formula, case, theory, remark, stable charge with the Fermi level at the VBM of orthorhombic HfO2 [e], stable charge with the Fermi level at the CBM of orthorhombic HfO2 [e]
H atom in an interstitial position near the boundary between orthorhombic HfO2(100) and amorphous SiO2, "host a-SiO2, depth from interface 1: 1.8 Å, bonded neighbors: 1 O at q = +1, 1 Si at q = -1", TASK, one site in one model; shallow levels aren't counted, 1, -1